Calculated properties

| Compound | Space group | System | Theory | Remark | Result |
|---|---|---|---|---|---|
| A15 trimolybdenum silicide | #223 | Al-on-Si substitution (Al_Si), 1 in 8 | PET-OMat-S (machine-learned potential) | - | ΔE_sub 0.3 eV |
| hexagonal WVS4 | #187 | neutral vacant S site (Va_S) (next to 3 W), 24-atom cell, from the pure elements | r²SCAN | doubtful: it includes the strain energy of another functional's geometry | defect formation energy 3.1 eV |
| orthorhombic BaSr4O5 | #71 | - | GGA-PBE | doubtful: it includes the strain energy of another functional's geometry | formation energy from the elements -2.7 eV per atom |
| cubic rubidium hexachloroplumbate(IV) | #225 | Ga-on-Pb substitution (Ga_Pb), 1 in 4 | r²SCAN | doubtful: the cell's symmetry or starting geometry may have kept it from a lower structure | highest spin moment of any atom 0.111 μB |
| monoclinic SnSi2O6 | #5 | - | HSE06@PBE | - | calculated largest eigenvalue gap in the neighborhood of the Fermi level 5.064 eV; calculated electronic gap between occupied and empty levels 5.064 eV |
| orthorhombic Au4PbSiP2Sb2 | #38 | - | GGA-PBEsol | - | volume 23 Å³ per atom |
| monoclinic Al2NP | #8 | neutral Al antisite on the P site (Al_P), under -2.25% of biaxial strain in the (10-10) plane (on the ordered crystal's own axes), 32-atom cell, from the pure elements | MACE-MPA-0 (machine-learned potential) | - | defect formation energy 1.9 eV |
| orthorhombic TaTi2NbO8 | #47 | - | optB86b-vdW | doubtful: it includes the strain energy of another functional's geometry | formation energy from the elements -3.0 eV per atom |
| cubic Cu3Mg3P4 | #215 | - | LDA | - | calculated bandgap 0.0 eV |
| NaLiMo2O6 | R32 | - | PET-MAD-S 1.6 (machine-learned potential) | - | volume 11 Å³ per atom |
| tetragonal Sc5N4P | #87 | (0 0 1) surface, 9.5 Å film | GGA-PBE | - | surface energy γ 0.6 J/m2 |
| cristobalite-like boron orthophosphate | - | Si-on-P substitution (Si_P), 1 in 5 | SevenNet-l3i5 (machine-learned potential) | - | ΔE_sub 0.8 eV |
| tetragonal InAlN2 | #122 | (1 1 0) surface, 10.1 Å film | GGA-PBEsol | - | ionization potential (IP) 5.4 eV |
| trigonal Mo2SSe3 | #156 | Sb-on-Se substitution (Sb_Se) (site 1 of 3), 1 in 12 | r2SCAN+D3(BJ) | - | a 3.271 Å; c-axis lattice parameter 12.96 Å; average distance from the dopant site to its 3 nearest neighbors 2.754 Å; per-atom volume change ΔV/V_0 1.243 % |
| Cd3HgZn2Te6 | P1 | - | PBE+D3 | doubtful: it includes the strain energy of another functional's geometry | formation energy from the elements -0.4 eV per atom |
| rhombohedral Sn2CGe | #160 | In-on-Sn substitution (In_Sn) (3-fold site), 1 in 14 | GGA-PBE | doubtful: it includes the strain energy of another functional's geometry | ΔE_sub -0.6 eV |
| CuPt-ordered Ga2AsSb | R3m | (11-20) surface, 10.4 Å film | r2SCAN+SOC | - | ionization potential (IP) 4.8 eV |
| Ga2AlPAs2 | P3m1 | (11-20) surface, 10.0 Å film | SevenNet-l3i5 (machine-learned potential) | - | surface energy γ 0.6 J/m2 |
| trigonal indium monoantimonide | #156 | neutral In antisite on the Sb site (In_Sb), 36-atom cell, Sb-rich | LDA | doubtful: it includes the strain energy of another functional's geometry | defect formation energy 1.4 eV |
| orthorhombic Ti2N2O | #36 | - | HSE | doubtful: the cells may differ in a second way, such as a distortion that only some of them made, so their differences needn't come from the stated change | calculated bandgap 3.2 eV |
| monoclinic CuGaI4 | #12 | - | LDA | without LO-TO splitting | highest-frequency Γ mode without LO–TO splitting 179 cm^-1 |
| trigonal Sn2SiGe3 | #156 | (11-20) surface, 4.2 Å film, hydrogen-capped | GGA-PBEsol | - | ionization potential (IP) 4.9 eV |
| rhombohedral HgZnTe2 | #160 | (11-20) surface, 6.7 Å film | PBE+D3(BJ) | - | ionization potential (IP) 5.0 eV |
| Fe2PCl | - | two-dimensional crystal | HSE03 | doubtful: this k-mesh is coarse for a metal | work function Φ 5.4 eV |